Calculated properties

r²SCAN+rVV10 predicts that a slab model of the monoclinic HfO2 (011) surface (P21/c, free-standing, 8 cation layers) (each surface carrying 5 added H2O per 37 Å²) (remark: not checked against measurements) has a surface stress component parallel to the 5.09 Å lattice vector (positive = tensile) of -0.52 N/m, a transverse surface stress (90° to the 5.09 Å cell axis, tensile > 0) of 0.08 N/m and an abs. shear surface stress (along the 5.09 Å cell axis) of 0.10 N/m.